{"formula": "monoclinic W3TeS5", "sg": "Cm", "xc": "rev-vdW-DF2", "conduction-band effective mass [m_0]": 0.57}
{"formula": "CuAu-ordered InAlAs2", "sg": "P-4m2", "case": "neutral vacant arsenic site, supercell size: 32 atoms", "xc": "DFT-PBEsol", "remark": "doubtful", "total spin magnetic moment of the cell [μB]": 0.333, "maximum atom-resolved spin moment [μB]": 0.020}